Computed values

[ωB97M-V//ωB97X-D3(BJ)] reaction InOF(g) → InF(g) + O(g) (remark: not checked against measurements): ΔE_diss(0 K) = 1.88 eV
[DLPNO-CCSD(T)/CBS//B3LYP-D4 plus ωB97M-V/SMD solvation] Si–N hydrolysis (cluster: Si(OH)3-NHCH3, model for: SiCN, reagent and solvent: water), extra explicit H2O: 3, medium: pure water, mechanism: associative (remark: this method missed its lab check): Gibbs free energy of the reactant complex relative to the separated reactants at 25 °C = 10.8 kJ mol⁻¹, relative Gibbs energy of intermediate 1 (adduct, 25 °C, separated reactants = 0) = 58.4 kJ mol⁻¹, G_rel of intermediate 2 (adduct, 25 °C, reference: reactants at infinite separation) = -13.3 kJ mol⁻¹, relative Gibbs energy of TS3 (Si-N scission, 25 °C, separated reactants = 0) = 0.6 kJ mol⁻¹, Gibbs free energy of the product complex relative to the separated reactants at 25 °C = -33.4 kJ mol⁻¹
[r²SCAN+rVV10] amorphous InGaZnO4 with 6.9 OH per nm², band of the Ga-O stretch of OH bonded to Ga (mixed with the bend of OH bonded to two Zn; the lower in wavenumber of 2 such; one mode per cell), 1.2 nm² cell (remark: not checked against measurements; one small patch, and a learned potential made the glass): out-of-plane IR intensity per cell = 8.7 km/mol
[transition-state theory on optB88-vdW//r²SCAN+rVV10] bare Ru(0001), pentakis(dimethylamido)tantalum adsorbed on a full inhibitor layer of (dimethylamino)trimethylsilane (bound by SiMe3(NMe2) → SiC5H14N* + ½ H2; 1.9 per nm²), 1.57 nm² cell (remark: not checked against measurements; with estimated vibrations): log10 of the molecular desorption rate constant in s⁻¹ at 150 °C = 11.2, log10 of the molecular desorption rate constant in s⁻¹ at 250 °C = 12.8
[harmonic transition-state theory on optB88-vdW//rev-vdW-DF2] HI_ads → H_ads + I_ads on tetragonal-phase MoSi2(112), Si-terminated (remark: the same calculation in rev-vdW-DF2 missed its lab check on barriers): log10(kf/s⁻¹) at 200 °C = 11.8, log10(kf/s⁻¹) at 300 °C = 11.8, log10(kf/s⁻¹) at 400 °C = 11.8, common logarithm of the rate constant of the back reaction in s⁻¹ per site, at 300 °C and unit coverages = -3.0, log₁₀ of the surface reaction probability per collision from the gas phase at 300 °C = -0.2
[DFT-r2SCAN] Gd-substituted wurtzite AlN (33.3% cation-site substitution), biaxially strained (+1%) (0001) film, single Al32Gd16N48 SQS, coherent polarization reversal through the layered hexagonal phase (remark: not checked against measurements): switching barrier Eb = 322.4 meV per formula unit, total energy change on polarization reversal with the dopant configuration frozen = 1.8 meV per formula unit
[HSE06 on r²SCAN geometries] non-crystalline In–Ga–Zn oxide with [In]:[Ga]:[Zn] = 5:1:6, In atom (bonded to 5 O; 2.04 Å from the defect) at an O vacancy holding one H (charge -1; as H on metal; the missing O was bonded to 1 In and 3 Zn; nearest metals Zn at 1.6 Å, Zn at 1.8 Å, In at 2.0 Å, Zn at 2.2 Å and Zn at 3.1 Å) (remark: such values missed their lab check, which had only other elements; a learned potential made the glass; it may ionize in a larger cell; metals trap two of the electrons, and in HSE06 such forms are almost never as stable as charge +1): QCC C_Q for In-115 = 265 MHz
[ωB97X-D3(BJ)] gaseous TiF3(OH), name: trifluoro(hydroxo)titanium: zero-point energy EZP = 0.533 eV, min. harmonic vib. freq. = 106 cm⁻¹, maximum harmonic vibrational wavenumber = 3940 cm⁻¹
[HSE06 (relaxed in HSE06)] interstitially incorporated O2 molecule in amorphous indium-gallium oxide (In:Ga molar ratio of 2:1), void-adjacent site where it sits as triplet O2 in charge state 0, neither O bonded to a metal (remark: a learned potential made the glass; not checked against measurements, and a related check on crystals missed; one site in one model): charge-state transition level (0/2−) under the CBM = 0.08 eV, charge-state transition level (0/−) under the CBM = 0.46 eV, charge-state transition level (−/2−) under the CBM = -0.29 eV
[r²SCAN+rVV10] W (110), bare, reaction [S]* + HfCpCl3 → Cl* + [S]Hf(C5H5)Cl2* (HfCpCl3 = trichloro(cyclopentadienyl)hafnium) at a full inhibitor layer of butanethiol (bound by BuSH → C4H9* + S* + ½ H2; 2.7 per nm²), 1.48 nm² periodic slab model (remark: not checked against measurements; the separated products may be too high): reaction energy to the fully separated products, referenced to the separated reactants = 3.92 eV
[DFT-PBEsol] α-cristobalite SiO2(101) with 4.9 single silanols per nm², band of the O-H stretch of weakly hydrogen-bonded OH bonded to Si (one mode per cell) at the reacting site before the step O-H* + Ru(EtCp)(dmpd) → O-Ru(EtCp)* + Hdmpd (dmpd = 2,4-dimethylpentadienyl), 1.6 nm² cell (remark: such values missed their lab check in r2SCAN+rVV10): harmonic frequency = 3493 cm⁻¹
[optB88-vdW//rev-vdW-DF2] CH3NC(CH3)NCH2(ads) → CH3NC(CH3)NCH(ads) + H(ads) on the Ir(111) surface (remark: the same calculation in rev-vdW-DF2 missed its lab check): barrier height from the adsorbed reactant to the transition state = 0.87 eV, transition-state level on the energy profile, with the gas-phase reactant as zero = -2.36 eV